First-principles data

Formula & Symmetry & System & Functional & Remark & Result \\
\hline
Sr-Ag-Ga compound SrAg$_2$Ga & No. 166 & - & hybrid DFT (HSE06) & - & lowest optical phonon frequency at Γ (imaginary shown as negative) 44.21 cm^-1 \\
lithium zinc gallium selenide LiZn$_2$GaSe$_4$ & No. 121 & - & DFT (r2SCAN) & - & ΔE$_f$ -0.95 eV atom⁻¹ \\
A-lanthanum oxide & - & under biaxial strain of +1.6% in the (10$\bar{1}$0) plane & DFT (PBEsol) & - & lowest optical phonon frequency at Γ (imaginary shown as negative) 100.8 cm^-1 \\
MgZnCdSe$_2$Te & No. 1 & - & sX-LDA & doubtful: it includes the strain energy of another functional's geometry & alloy formation enthalpy from the Cm parent compounds MgZn$_2$Se$_2$Te and MgCd$_2$Se$_2$Te 1.399 meV per atom \\